{"formula": "rhombohedral Na3Y3HfSe8", "sg": "R-3m", "xc": "r²SCAN+rVV10", "electron density of states mass [m_e]": 0.70, "effective density of conduction states at 300 K [per cm³]": 1.5e+19, "distance to the next conduction band [eV]": 0.12, "hole mass [m_e]": 0.70, "hole density of states mass [m_e]": 1.6, "effective density of valence states at 300 K [per cm³]": 5.1e+19}
{"formula": "tetragonal Zr10CoSb5", "sg": "I422", "xc": "r2SCAN", "resistivity times mean free path along worst axis [×10⁻¹⁶ Ω m²]": 53.5, "spin polarisation of current [%]": 18}
{"formula": "TbNiAl", "sg": "P-62m", "xc": "r2SCAN", "unscreened plasma energy of free electrons [eV]": 3.55, "least unscreened plasma energy over polarisations [eV]": 2.81, "lowest plasmon [eV]": 14.77, "sunlight absorbed by an opaque piece [%]": 41, "daylight through a 10 nm film [%]": 21, "width of hyperbolic range [eV]": 0.00}
{"formula": "orthorhombic BaLa2In2S7", "sg": "Pbam", "xc": "HSE06", "computed band gap [eV]": 2.24}
{"formula": "rhombohedral Na2InGaF6", "sg": "R3", "xc": "r2SCAN", "distance to the next valence band [eV]": 2.87}
{"formula": "Hf6Sn2Si", "sg": "P-62m", "xc": "r2SCAN", "mean Bader basin volume (Hf) [Å³]": 17.8, "mean Bader basin volume (Sn) [Å³]": 29.3, "mean Bader basin volume (Si) [Å³]": 23.2}
{"formula": "SnGeP2", "sg": "Ima2", "xc": "r2SCAN", "volume [Å³ per atom]": 20.2}
{"formula": "cubic RhBe", "sg": "Pm-3m", "xc": "r2SCAN", "wavelength (dip in reflectance) [nm]": 460, "reflectance (dip in reflectance) [%]": 36}